Calculated properties

## alpha-Ge3N4, (10-10) plane strained biaxially by -2%
PBEsol results
average volume per atom: 12 Å3/atom